gaseous Si(NMe2)(OMe)3 (name: (dimethylamino)trimethoxysilane) was studied in ωB97M-V//ωB97X-D3(BJ) (remark: not checked against measurements), where its ionisation energy (vertical) equals 8.43 eV and its adiabatic ionisation potential (AIP) equals 7.69 eV.
Within r2SCAN+rVV10, wurtzite AlN co-doped with Mg (25% of cation sites) and Ta (12.5% of cation sites) ((0001) film, in-plane biaxial strain -3%, a single quasi-random Al30Mg12Ta6N48 configuration) is found to have a volume per cation site of 21.85 Å3, a c-to-a ratio of 1.660, an average internal structural parameter u of 0.3752 and a mean biaxial stress (tension positive) of -11.3 GPa.
the gas-phase dissociative electron attachment e⁻ + Ir(MeCp)(chd) → Ir(chd) + MeCp⁻ (chd: 1,3-cyclohexadiene) was studied in PBE0-D3(BJ)//ωB97X-D3(BJ) (remark: not checked against measurements), where its 0 K thermochemical limit for the reaction equals 3.89 eV.
The reaction Cl* + H* → HCl(g) (recombinative desorption) at neighbouring atoms of two dimers in one row (Ge-Cl and Ge-H) on otherwise clean Si(001)-2×1, with its top three layers of Ge (surface supercell of 2.36 nm²) was studied in r2SCAN+rVV10, where its d(Cl–H) at the TS (bond formed) equals 1.41 Å, its R(Ge-H) in the transition-state geometry, bond broken equals 2.09 Å, its R(Ge-Cl) in the transition-state geometry, bond broken equals 2.60 Å and its νi(TS), lower bound equals 31 cm^-1.